Calculated properties

## gamma-Nb4N3
r2SCAN results
crystal density: 8.25 g/cc
signed distance to the hull of all other phases (positive above): 77 meV/atom
atomization energy per atom: 6.86 eV/atom
N(E_F): 0.35 per eV per atom
experiment: NbN0.75 (alloy, tetragonal, I4/mmm): density = 8.32 g/cm³ (300 K, 42.9 at.% N)

## Hf5H3 (R-3m)
PBEsol results
crystal density: 12.94 g/cc
N(E_F): 0.47 per eV per atom